Computed values

Zr4Ag (I4/mmm, tetragonal) by EAM (force field) → volume 22 Å³ per atom
ordered ZnSe0.5Te0.5 (R3m, rhombohedral) by PET-OMAD-S (machine-learned potential) → volume 25 Å³ per atom
Al2NP (P-4m2, tetragonal) by vdW-DF3-opt2 → volume 15 Å³ per atom
Ba2Sr2Ca4Si3Ge (I4mm) by r²SCAN → volume 33 Å³ per atom
Ge2S3 (R-3, rhombohedral) by LDA (remark: doubtful: it relaxed to a cell whose proportions differ from the given one's by over 8%) → volume 19 Å³ per atom
V3Mo2 (R-3m, rhombohedral) by HSE06 → volume 14 Å³ per atom
BaPbSe3 (C2/m) by PBEsol → volume 32 Å³ per atom
ZrPtGa (P63/mmc) by LDA → volume 16 Å³ per atom
Hf2Ti2N3 (Imm2, orthorhombic) by PBEsol → volume 12 Å³ per atom
ZnHfN2 (P3m1, trigonal), at 20 GPa by r²SCAN → volume 11 Å³ per atom
BaNi3 (R-3m), -2% uniaxial strain along [0001] by HSE06 → volume 19 Å³ per atom
titanium aluminium carbide 312 (Ti3AlC2) (P63/mmc, hexagonal) by HSE06 → volume 13 Å³ per atom
Hg2Cd2Se2TeS (P1) by r²SCAN → volume 30 Å³ per atom
BaMg2In2 (I4/mmm, tetragonal) by PBEsol → volume 29 Å³ per atom
Sc2Se2Te (Immm), at 1 GPa by MACE-MPA-0+D3(BJ) (machine-learned potential) → volume 25 Å³ per atom
ordered Ge0.4375Si0.5625 (P3m1, trigonal) by N12 → volume 21 Å³ per atom